First-principles data

At the HSE06 on r²SCAN+rVV10 geometries level, AlN, layered hexagonal, buckling suppressed by constraint, cation-site dopants Mg (16.7%) and Zr (16.7%) (in-plane lattice fixed to that of wurtzite (0001) at +1% biaxial strain, one Al32Mg8Zr8N48 special quasirandom structure) (remark: not checked against measurements) shows an E_VBM − E_VBM(wurtzite film), aligned at the anions of 0.76 eV and a lowest unoccupied level with respect to that of the wurtzite film, using the anions for alignment of -0.63 eV.